First-principles data

wurtzite AlAs in P63mc, -2.4% uniaxial strain along [0001] / PBEsol / calculated smallest direct gap 1.407 eV [expt.: unstrained AlAs (F-43m): smallest direct gap 2.9 eV (300 K)]
intermetallic ZrNiZnAl in P-6m2, hexagonal / HSEsol / calculated band gap 0.00 eV
Zn3Hg3Se2S4 in Cm / Stillinger-Weber (force field) (remark: without LO-TO splitting) / top optical phonon 423 cm⁻¹
LaAg5Ba2Se5S in Cm, monoclinic, ε_biax = +1% in the (010) plane / rev-vdW-DF2 / calculated band gap 1.06 eV
Na2CdPb in F-43m / PET-OMAD-S (machine-learned potential) (remark: without LO-TO splitting) / top optical phonon 164 cm⁻¹
Ti2WAl3 in R-3m / optB86b-vdW / density of states within about 0.2 eV of the Fermi level 0.757 states/eV per atom
intermetallic CoPt2Ni in P2/m, monoclinic, ε_biax = -1.2% in the (001) plane / HSE12 / volume 13.5 Å³ per atom
hafnium titanium sulfide Hf2TiS6 in P-3m1, trigonal / HSE06+D3(BJ) / energy of formation -1.76 eV per atom